{"compound": "HgGeSb₂", "space_group": "I4̄2d", "method": "r2SCAN+rVV10", "resistivity times mean free path along worst axis [×10⁻¹⁶ Ω m²]": 924}
{"compound": "LaZn", "space_group": "Pmma", "method": "r2SCAN", "resistivity times mean free path along worst axis [×10⁻¹⁶ Ω m²]": 17.1}
{"compound": "Hg2Cd", "space_group": "I4/mmm", "method": "r2SCAN", "resistivity times mean free path along worst axis [×10⁻¹⁶ Ω m²]": 12.9}
{"compound": "Au₆ZnGa₂", "space_group": "C2/m", "method": "r2SCAN", "resistivity times mean free path along worst axis [×10⁻¹⁶ Ω m²]": 15.9}
{"compound": "CaCoC", "space_group": "P-1", "method": "r2SCAN", "resistivity times mean free path along worst axis [×10⁻¹⁶ Ω m²]": 75.0, "spin polarisation of current [%]": 27}
{"compound": "SrLaMg₄Pt₂", "space_group": "Amm2", "method": "r2SCAN", "resistivity times mean free path along worst axis [×10⁻¹⁶ Ω m²]": 35.0}
{"compound": "Sc₂MoMn₃", "space_group": "C2/m", "method": "r2SCAN", "resistivity times mean free path along worst axis [×10⁻¹⁶ Ω m²]": 37.5}
{"compound": "Ni7Sn8", "space_group": "P2/m", "method": "r2SCAN", "resistivity times mean free path along worst axis [×10⁻¹⁶ Ω m²]": 38.9}